crystal & space group & case & functional & remark & surface energy [J m⁻²] \\
\hline
Hf2CS MAX phase & P63/mmc & (0001) surface & DFT (r2SCAN) & - & 1.63 \\
K3In3Bi2 & Cmcm & (110) surface & DFT (r2SCAN) & - & 0.21 \\
Ag2S & P212121 & (111) surface & DFT (r2SCAN) & perhaps lowered by a distortion & 0.41 \\
Cu2Al2SeS3 & C2, no. 5 & (101) facet & DFT (r2SCAN) & - & 0.64 \\
La2ZrO5 (lanthanum zirconium oxide) & Pnma, no. 62 & (101) facet & DFT (r2SCAN) & - & 0.88 \\
LiGe2N3 & Cmc21, no. 36 & (010) facet & r2SCAN+rVV10 & - & 1.83 \\
In2Se (indium selenide) & P-3m1, no. 164 & (02-21) facet & r2SCAN+rVV10 & - & 0.39 \\
Sc2O3 & R-3c & (10-14) surface & DFT (r2SCAN) & - & 1.66 \\
AgHg2GaS4 (silver mercury gallium sulfide) & I-42m, no. 121 & (101) facet & r2SCAN+rVV10 & - & 0.42 \\
Nd-Ag-Zn compound NdAg8Zn4 & I4/mmm, no. 139 & (001) facet & DFT (r2SCAN) & - & 1.08 \\
Ni-Ga compound Ni2Ga & P63/mmc, no. 194 & (11-21) facet, no spin & DFT (r2SCAN) & - & 2.03 \\
TiW2Re & F-43m & (110) surface & DFT (r2SCAN) & - & 3.29 \\
Ca6SnO8 (calcium tin oxide) & Fm-3m, no. 225 & (111) facet & DFT (r2SCAN) & - & 1.64 \\
Ba2GeAs2 & P21/c, no. 14 & (22-1) facet & DFT (r2SCAN) & - & 0.50 \\
Hf-Nb-Mo compound HfNb2Mo & Immm, no. 71 & (001) facet & DFT (r2SCAN) & - & 2.37 \\
C6Te2F12 & P21/c, no. 14 & (100) facet & DFT (r2SCAN) & - & 0.03 \\
Cd-In compound Cd11In & I41/amd, no. 141 & (001) facet & DFT (r2SCAN) & - & 0.50 \\
NdCF & C2/m, no. 12 & (001) facet & r2SCAN+rVV10 & - & 0.66 \\
Fe-Co-Al compound Fe3CoAl4 & P4/mmm, no. 123 & (001) facet & DFT (r2SCAN) & - & 2.66 \\
V-Mo compound VMo3 & Fm-3m, no. 225 & (311) facet & DFT (r2SCAN) & - & 3.40 \\
Zr2Zn & I4/mmm & (107) surface & r2SCAN+rVV10 & - & 1.98 \\
ScHf3Si4 (scandium hafnium silicide) & Pm, no. 6 & (010) facet & DFT (r2SCAN) & - & 1.76 \\
Hf3O3N2 & Cmcm, no. 63 & (110) facet & r2SCAN+rVV10 & - & 1.39 \\
La3NiSi3 (lanthanum nickel silicide) & Imm2, no. 44 & (001) facet & DFT (r2SCAN) & - & 0.60 \\
Sr2Ni3Ge5 (strontium nickel germanide) & Ibam, no. 72 & (321) facet, no spin & DFT (r2SCAN) & - & 0.97 \\
Sc2Ti2O7 & C2/c & (010) surface & r2SCAN+U+rVV10 & - & 1.24 \\
KSnO2 (potassium tin oxide) & P-1, no. 2 & (010) facet & r2SCAN+rVV10 & - & 0.28 \\
MnCo3Ge2 (manganese cobalt germanide) & P-3m1, no. 164 & (10-12) facet & DFT (r2SCAN) & - & 1.59 \\
CuGaGeS4 & I-4, no. 82 & (121) facet & DFT (r2SCAN) & may be polar & 0.67 \\
MgInGaO4 (magnesium indium gallium oxide) & P4122, no. 91 & (210) facet & DFT (r2SCAN) & - & 1.55 \\
Fe-Ni compound Fe7Ni3 & P4/mmm, no. 123 & (105) facet & DFT (r2SCAN) & - & 2.39 \\
Ca3CrS5 & P63/mcm & (11-20) surface & DFT (r2SCAN) & - & 0.62 \\